crystal	space group	case	functional	remark	surface energy σ [J/m^2]	measured
(1 1 0) HgZn2Te2S surface	Cmc2_1	-	r²SCAN+rVV10	-	0.3	-
NbNi15Sb4	P4/mmm	(001) surface	r2SCAN	-	1.5	-
(3 1 0) TlSeS surface	C2	-	r²SCAN+rVV10	-	0.3	-
(0 1 0) Fe3Al2B2 surface	Cmmm	-	r2SCAN	-	1.9	-
(1 0 1) YPt2Si surface	Pnma	-	r2SCAN	-	1.4	-
(1 0 0) half-Heusler ScNiSb surface	-	nonmagnetic calculation	r2SCAN	may be polar	1.6	-
(1 1 2) K2BaF4 surface	I4_1/amd	-	r2SCAN	-	0.4	-
Y2Cl3 (yttrium sesquichloride)	C2/m	(1 0 -1) facet	r2SCAN	-	0.1	-
(10-12) alpha-silicon nitride surface	-	-	r²SCAN+rVV10	-	3.1	Si3N4 (phase not stated): mean surface energy 1.8 J/m² (clean powder)
(1 1 0) BaSiP2 surface	I-42d	-	r2SCAN	-	0.5	-
(1 1 0) B2 CoBe surface	-	-	r2SCAN	-	2.7	-
(2 0 1) Ti6PtSb surface	Pm-3	-	r2SCAN	-	2.1	-
YAl3N4	P-43m	(221) surface	r2SCAN	may be polar	1.9	-
(0 3 1) MgCoGa surface	Imma	-	PBEsol	-	1.4	-
(2 3 1) K5Te3 surface	I4/m	-	r2SCAN	-	0.3	-
BaCr2As2	I4/mmm	(103) surface	r2SCAN	-	0.7	-
(10-17) ordered PbTe0.5Se0.5 surface	R-3m	-	r²SCAN+rVV10	-	0.4	-
TaMoB2	Amm2	(015) surface	r2SCAN	-	3.3	-
(11-20) AlSiCN surface	P3m1	-	r2SCAN	-	2.7	-
Fe13Ge2	C2/m	(010) surface	r2SCAN	-	2.2	-
Ca3PI3	I4132	(310) surface	r2SCAN	-	0.3	-
(3 1 1) CaPt4Si2 surface	P4_2/mnm	-	r2SCAN	-	1.4	-
(1 0 0) B1 calcium sulfide surface	-	-	r2SCAN	-	0.5	-
(30-31) ThFeCo4 surface	P-6m2	-	r2SCAN	-	2.0	-